Q: What does HSE give for CInTi$_2$Zr (P4/mmm, tetragonal)?
A: The formation enthalpy is -0.62 eV atom⁻¹.

Task: estimate the PET-OMat-S (machine-learned potential) result for Au$_2$GeS$_2$Se$_2$Sr (C2, monoclinic).
Answer: formation enthalpy -0.68 eV atom⁻¹

Task: estimate the r²SCAN result for AuPtSi$_4$Sr$_2$Zn$_2$ (C222, orthorhombic).
Answer: formation enthalpy -0.57 eV atom⁻¹

Task: estimate the r²SCAN result for CaLa$_2$Zn$_3$ (P4/mmm, tetragonal).
Answer: formation enthalpy -0.30 eV atom⁻¹

Q: What does HSE give for AlAs$_4$BGa$_4$N$_2$ (Cm, monoclinic)?
A: The formation enthalpy is -0.11 eV atom⁻¹.

Q: What does GGA-PBEsol give for BeTe (P42/mnm)?
A: The formation enthalpy is -0.28 eV atom⁻¹.

Task: estimate the GGA-PBEsol result for ordered CdS$_{0.75}$Te$_{0.25}$ (P3m1, trigonal).
Answer: formation enthalpy -0.54 eV atom⁻¹

Q: What does PET-OMat-S (machine-learned potential) give for Ag$_3$CaSi (I4mm, tetragonal)?
A: The formation enthalpy is -0.19 eV atom⁻¹.

Q: What does optB88-vdW give for ordered YGa$_{0.5}$Al$_{0.5}$ (P4/mmm, tetragonal)?
A: The formation enthalpy is -0.55 eV atom⁻¹.

Q: What does r²SCAN give for InRhSn (Ima2, orthorhombic)?
A: The formation enthalpy is -0.38 eV atom⁻¹.

Q: What does GGA-PBEsol give for BaCa$_2$F$_6$Sr$_3$ (C2/m, monoclinic)?
A: The formation enthalpy is -2.82 eV atom⁻¹.

Task: estimate the r²SCAN result for Hg4Se3Te (Cm).
Answer: formation enthalpy -0.23 eV atom⁻¹

Q: What does rVV10 give for NbPt2Se3Te3 (P3m1)?
A: The formation enthalpy is -0.33 eV atom⁻¹.

Task: estimate the HSE result for CdCsO$_4$RbZn$_2$ (Cm, monoclinic).
Answer: formation enthalpy -1.26 eV atom⁻¹

Task: estimate the SevenNet-l3i5 (machine-learned potential) result for CNNbV (I4$_1$md, tetragonal).
Answer: formation enthalpy -0.70 eV atom⁻¹

Q: What does GGA-PBEsol give for F$_6$GeSr (Fm$\bar{3}$m, cubic)?
A: The formation enthalpy is -3.08 eV atom⁻¹.